YPtSn (space group P31m)
functional: DFT-r2SCAN
lattice constant a: 7.485 Å
lattice constant c: 4.015 Å

In1 La1 Mg1 Sc1 (space group F-43m), neutral missing Mg atom, calculated in a cell of 32 atoms
functional: DFT-r2SCAN
density of states within about 0.4 eV of the Fermi level: 0.763 states/eV per atom

Hf2 In3 Ti4 (space group C2/m), neutral antisite Hf on the In sublattice (next to 4 Hf, 2 In and 6 Ti), relative to the pure elements, supercell of 27 atoms
functional: DFT-r2SCAN
defect formation energy: 0.95 eV

ScHfN2 (space group P63/mmc), C substituting for N, 1 in 16
functional: AM05
density of states within about 0.4 eV of the Fermi level: 0.256 states/eV per atom

Ag4 Ba2 In1 Sn3 (space group C222), Al at the Sn position (5-fold site), 1-in-9 replacement
functional: DFT (LDA)
density of states within about 0.4 eV of the Fermi level: 0.511 states/eV per atom

Al1 Co1 Ir1 Ta1 (space group P4mm), Nb at the Ta position, 1-in-8 replacement
functional: DFT-PBEsol
substitution energy: 0.09 eV

Al2 Ce1 Ge2 (space group P-3m1)
functional: PBEsol+SOC
density of states within about 0.4 eV of the Fermi level: 1.629 states/eV per atom
largest spin moment on one atom: 0.652 μB
largest orbital moment on one atom, in size: 0.492 μB

Ag1 Au1 Pd2 Pt7 (space group Cm)
functional: EAM (force field)
transverse speed of sound in a polycrystal: 1.757 km/s
elastic Debye temperature: 239.4 K

As3Se2SCl3 (space group R3)
functional: DFT (LDA)
bulk modulus: 35 GPa

O4 Sb1 Sc1 (space group I4$_1$md), neutral antisite Sc on the Sb sublattice, relative to the pure elements, supercell of 24 atoms
functional: MS-B86bl
remark: doubtful: it includes the strain energy of another functional's geometry
defect formation energy: -1.90 eV

Ca1 Nb1 O3 (space group R3c), Ag at the Ca position, 1-in-6 replacement
functional: AM05
density of states within about 0.4 eV of the Fermi level: 0.295 states/eV per atom

Cr3 Ta4 (space group P6/mmm), neutral missing Ta atom (14-fold site), 28-site supercell, μ_Cr at the Cr-rich limit
functional: MS0
remark: doubtful: it includes the strain energy of another functional's geometry
defect formation energy: 3.51 eV